[TASK] BeCaNH (P3m1, no. 156): directional harmonic mean hole mass ⟨1/m_h*⟩⁻¹ = 0.544 m_0
[r2SCAN] SnZnMn6 (P-6m2, no. 187), cell parameters taken from Mn6ZnGe: mean density of states in a window of roughly ±0.2 eV centred on E_F = 0.953 states/eV per atom, spin polarization ratio near the Fermi energy = 0.83 %, maximum site-projected spin moment = 2.087 Bohr magnetons
[TASK] AlAgS2 (P3m1, no. 156), sheared by +4.5% between the [1-100] and [0001] axes (remark: doubtful): m_e* = 0.27 m_0
[r2SCAN+SOC] AgW (Pm-3m, no. 221), at p = 12 GPa: calculated VBM–CBM gap = 0.00 eV
[r2SCAN] TaCu2 (Fd-3m): volume = 13.5 Å^3/atom
[HSE06] orthorhombic MgSiN2 (Pna21): maximum first-shell N–neighbour separation r_max = 1.755 Å
[PBEsol] La2MgSiS6 (R-3, no. 148): G_Hill = 18.62 GPa, Young's modulus (Voigt–Reuss–Hill average) = 51.39 GPa, c11 = 120.6 GPa, c12 = 64.28 GPa, c13 = 42.59 GPa
[mBJ] CdMnSe2 (Cm), +1.6% biaxial strain in the (001) plane: magnetic moment = 0.00 μB/atom
[r2SCAN] AgPt (R-3m, no. 166), biaxially strained by +0.5% in the (0001) plane: perpendicular strain ε_⊥ along the (0001) normal = -0.470 %
[PBEsol] Al2Bi3ScO9 (C2/m, no. 12), cell parameters taken from ScBi3Fe2O9: mean nearest-neighbour (NN) spacing = 2.013 Å, mean distance between the aluminum site and the 6 closest atoms = 1.923 Å
[r2SCAN] CaAgAs (P63mc): G_Hill = 31.58 GPa, Young's modulus (Voigt–Reuss–Hill average) = 79.70 GPa, c11 = 136.5 GPa, c12 = 66.38 GPa, c13 = 28.97 GPa
[PET-OMat-S (machine-learned potential)] TlCrF6 (R-3, no. 148), cell parameters taken from MoTlF6: incompressibility = 5 GPa
[r2SCAN] AlFeLa2O6 (C2/m, no. 12), biaxially strained by +2% in the (001) plane: magnetic moment = 0.50 μB/atom
[HSE12] GaV2C MAX phase, biaxially strained by -1% in the (0001) plane: volume = 11.3 Å^3/atom
[PBEsol] ordered Li2Si0.5Ge0.5S3 (Cm, no. 8), biaxially strained by +3% in the (001) plane: strain energy per atom = 6.971 meV atom⁻¹, mean in-plane normal stress in the tension-positive convention = 1.964 GPa
[r2SCAN] GaRhZr4 (P4/mcc, no. 124): enthalpy of formation = -0.55 eV atom⁻¹